crystal, space group, system, functional, remark, theoretical band gap [eV], observed
ordered AlP0.5Sb0.5, "P3m1, no. 156", uniaxial strain ε = +3% along [11-20], DFT (PBEsol), doubtful: the gap is so narrow that the bands may be crossed or inverted, 0.1, -
CuIn, "P63/mmc, no. 194", uniaxial strain ε = +3% along [1-100], hybrid DFT (HSE06), -, 0.0, -
IrPd2NiGe2, "P-4m2, no. 115", -, hybrid DFT (HSE06), -, 0.0, -
8H-silicon carbide, -, uniaxial strain ε = -1.5% along [0001], v2-sregTM, -, 1.8, "unstrained SiC (8H, P63mc): band gap 2.86 eV (indirect, exciton gap)"
Mg3MnSe2Te2, "R3m, no. 160", -, hybrid DFT (HSE06), not the ground state, 1.7, -
Zr3Sn, "Pm-3m, no. 221", -, hybrid DFT (HSE06), -, 0.0, "Zr3Sn (A15, Pm-3n): band gap 0 eV (a metal, no gap)"
Be4Se3O, "P-43m, no. 215", uniaxial strain ε = +1% along [110], DFT (LDA), -, 1.4, -
TaZr3C2N2, "P-6m2, no. 187", lattice parameters set to TaNb3C2N2 values, hybrid DFT (HSE06), -, 0.0, -